Calculated properties

Within DFT-PBEsol, AlAgSe2 (R3m, #160) is found to have an average DOS within approximately ±0.2 eV of the Fermi level of 0.143 states/eV per atom.
Within optPBE-vdW, Co3NbTi2 (Amm2, #38) (at a pressure of 10 GPa) is found to have an average DOS within approximately ±0.2 eV of the Fermi level of 1.343 states/eV per atom, a spin polarisation near the Fermi level of -20.61 % and a maximum local spin moment of 0.801 μB.
Within DFT (r2SCAN), Pd3RuNb2Si4 (P-4m2, #115) (at a pressure of 15 GPa) is found to have an average DOS within approximately ±0.2 eV of the Fermi level of 0.470 states/eV per atom.
HgCd2S3 (I4/mmm, #139) was studied in r2SCAN+rVV10, where its average DOS within approximately ±0.2 eV of the Fermi level equals 0.164 states/eV per atom.
Within BEEF-vdW, AlNi2CaSi (I-4m2, #119) (cell parameters taken from CaNi2AlGa) is found to have an average DOS within approximately ±0.2 eV of the Fermi level of 0.614 states/eV per atom.
Al4CuIr2 (R-3m, #166) (+1.5% equibiaxial strain in (0001)) was studied in DFT (r2SCAN), where its average DOS within approximately ±0.2 eV of the Fermi level equals 0.218 states/eV per atom, its E_strained − E_unstrained equals 7.364 meV atom⁻¹ and its ⟨σ∥⟩ (tension positive) equals 5.381 GPa.
Within DFT (r2SCAN), ordered CdS0.2Te0.8 (R-3m, #166) is found to have an average DOS within approximately ±0.2 eV of the Fermi level of 0.286 states/eV per atom.
Zn3Cu4 (Immm, #71) (at a pressure of 7.5 GPa) was studied in HISS, where its average DOS within approximately ±0.2 eV of the Fermi level equals 0.214 states/eV per atom.
Within DFT-PBEsol, PbCrF6 (Fm-3m) is found to have an average DOS within approximately ±0.2 eV of the Fermi level of 1.007 states/eV per atom, a spin polarisation near the Fermi level of 100 %, a G_Hill of 17.81 GPa, an E_Hill of 48.29 GPa, an elastic constant C11 of 135.8 GPa and an elastic constant C12 of 15.74 GPa.
Within DFT (r2SCAN), CdPb2Te3 (I4/mmm, #139) is found to have an average DOS within approximately ±0.2 eV of the Fermi level of 0.132 states/eV per atom.
Within rev-vdW-DF2, Ru2Cr (C2/m, #12) is found to have an average DOS within approximately ±0.2 eV of the Fermi level of 1.047 states/eV per atom.
Within r2SCAN-L, Sn2In3Ni4Sb (P3m1, #156) (-1.2% equibiaxial strain in (0001)) is found to have an average DOS within approximately ±0.2 eV of the Fermi level of 0.379 states/eV per atom.